Mn4Dy3NaB16 (Pm), double counting: fixed, bands: r2scan, kelvin: 600 / r2SCAN+DMFT at 600 K with a fixed double counting, paramagnetic, with an assumed rate for phonons / ρ_DMFT(600 K): 330 μΩ cm
Fe10MnTa9Sb10 (P-4m2), double counting: fixed, bands: r2scan, kelvin: 600 / r2SCAN+DMFT at 600 K with a fixed double counting, paramagnetic, with an assumed rate for phonons / ρ_DMFT(600 K): 3205 μΩ cm